First-principles data

Compound, Space group, System, Theory, Remark, Result
a-InGaZnO₄ at a low density of 5.24 g/cm³, -, "In atom (with a share of the trapped electrons; neighbours O at 2.07, 2.12 and 2.23 Å; nearest metal Ga at 2.67 Å; 1.41 Å from the defect) at an O vacancy (charge 0; the missing O was bonded to 1 In, 1 Ga and 1 Zn; nearest metals In at 1.4 Å, Ga at 1.4 Å, Zn at 2.6 Å, Zn at 3.4 Å and Zn at 3.5 Å)", LAK ΔSCF on r2SCAN geometries, not checked against measurements; a learned potential made the glass, ΔBE(In 3d) relative to the In mean in the defect-free film 0.07 eV
zinc-blende GeSi, F-43m, "Ga on Si's site, ordered model, charge -1, no free-carrier scattering, 1e20 defects/cm³", PBEsol (partly with r2SCAN force constants) + T-matrix and Boltzmann transport, "the same calculation in r2SCAN missed its lab check on dopants that give free carriers; the real, disordered material conducts heat much less well", mode-averaged phonon-defect scattering rate at ν = 0.5 THz 0.0064 ns⁻¹; mode-averaged phonon-defect scattering rate at ν = 1 THz 0.13 ns⁻¹; mode-averaged phonon-defect scattering rate at ν = 1.5 THz 1.3 ns⁻¹; mode-averaged phonon-defect scattering rate at ν = 2 THz 30 ns⁻¹; mode-averaged phonon-defect scattering rate at ν = 3 THz 42 ns⁻¹; mode-averaged phonon-defect scattering rate at ν = 4 THz 33 ns⁻¹
transition state of the gas-phase oxidative addition MoCp(CO)(NO) + H2 → MoH2Cp(CO)(NO), -, "quintet path, step 1 of 2", ωB97X-D3(BJ), -, H–H distance (breaking bond) 0.77 Å; MBO of the breaking H–H bond 0.86; Mo···H separation for the shorter bond made in the reaction 2.35 Å; Mayer bond order of the shorter Mo-H bond formed in the reaction 0.12; Mo–H bond length (longer bond formed by the reaction) 2.38 Å; Mayer bond order of the longer Mo-H bond formed in the reaction 0.12
O₂(ads) on bare monoclinic-phase HfO₂(001), -, "adsorbed as the whole molecule, 0.95 per square nanometre", RPBE-D3//r2SCAN+rVV10, "not checked against measurements; the surface is metastable, as it has a lower form", adsorbate binding energy Eb (more negative = stronger binding) 0.24 eV
conversion of Al(CH₃)* + H* to Al* + CH₄* over the molybdenum (321) surface, -, -, rev-vdW-DF2, this method puts whole depositions too far uphill, reaction energy for separately adsorbed reactants and products 0.41 eV
gas-phase dissociative ionization e⁻ + AlMe2(NEtMe) → AlMe(NEtMe) + CH3⁺ + 2 e⁻, -, -, CCSD(T)//ωB97X-D3(BJ), not checked against measurements, "Eth (thermochemical, 0 K) 13.38 eV"
titanium monocarbide, #225, "silicon impurity atoms dissolved, chemical-potential range limited by precipitation of the pure elements or by vacancies forming spontaneously, without other compounds as competing phases", r²SCAN, this method missed its lab check, "Q (V_C mechanism, equilibrium, Ti-rich, from the most stable site) 2.11 eV; equilibrium activation energy for diffusion by the C vacancy mechanism, relative to its most stable site (C-rich limit) 4.10 eV"
amorphous indium zinc oxide with an atomic In:Zn ratio of 1:1, -, "O atom (neighbours Zn at 1.96 Å (which has 4 O), In at 2.02 Å (5 O), In at 2.14 Å (6 O)), sample 1, generated by quenching, no defect introduced, smeared by 1 eV, energy axis anchored to the peak position measured for ZnO", r2SCAN with half a core hole, not checked against measurements; a learned potential made the glass, "cross section at the 1st of 3 maxima in the O K-edge NEXAFS spectrum 0.97 Mb; absolute height of the 2nd of 3 peaks in the oxygen K-edge absorption spectrum 0.95 Mb; O K-edge XAS peak height (absolute cross section, 3rd of 3 peaks) 0.77 Mb"
amorphous SiO2 with 1.4 free OH per nm², -, "ligand transfer O* + NbCl5 → O-NbCl4* + Cl*, which hands Cl to a top Si atom (originally bonded to 4 O), 1.45 nm² cell", RPBE//r2SCAN+rVV10, "not checked against measurements; one patch of a glass that a learned potential made; the site is in a strained three-membered ring; the surface is metastable, as it has a lower form", "adsorption energy E_ads prior to reaction, with negative values for exothermic adsorption 0.14 eV; reaction energy relative to the separated reactants -0.24 eV"
β-Si3N4(0001) with 6.0 NH2 and 6.0 NH per nm², -, "F atom (in a molecule with no bond to the surface; bonded to H; accepting an H bond from N, donating an H bond to N) of intact adsorbed HF, coverage 0.67 per nm²", r2SCAN ΔSCF on r2SCAN+rVV10 geometries, not checked against measurements, "F 1s binding energy shift relative to F bonded to H in gas-phase HF -5.36 eV; initial-state component of the F 1s binding energy shift with respect to F bound to H in gaseous HF -2.60 eV; electronic relaxation part of the fluorine 1s XPS shift, referenced to F attached to H in HF vapour -2.76 eV"
"bare, distorted (100) surface of cubic TaN", -, "Si atom (bonded to 3 C and Cl) of intact adsorbed SiMe3Cl, adsorption density 0.65 nm⁻²", r2SCAN on r2SCAN+rVV10 geometries, "the thin slab distorts; the surface is metastable, as it has a lower form; at best metastable, as a reacted form is lower; the hole is probably overscreened in this small cell", "Bader charge of Si with the core hole (hole charge included) 1.70 e; number of electrons gained by the adsorbate on core-hole formation from Bader analysis, which overestimates the charge transfer 0.76"
ordered inverse spinel zinc orthostannate, #91, "substitutional lead impurity at the zinc site (PbZn), 4c site, 4-fold coordinated by oxygen, average site–O distance 1.99 Å", r²SCAN, -, lead Bader net charge at a total defect charge of +2 2.05 e; lead Bader net charge at a total defect charge of +1 1.70 e; lead Bader net charge at a total defect charge of 0 1.43 e